Calculated properties

[hybrid DFT (HSE06)] monoclinic Si5CGe4 (010) surface (Cm), 3.7 Å thick: calculated E_g = 1.3 eV
[DFT (PBEsol)] Ga8Sn (I4/mmm), (100) surface, 8.7 Å film: calculated E_g = 0.0 eV